GGA-PBEsol gives AlNbW in I4mm, tetragonal (in the VWAl lattice) a calculated band gap of 0.0 eV.

HSE gives AlFK2O2 in P-3m1, trigonal a mean electron effective mass of 0.44 m_e.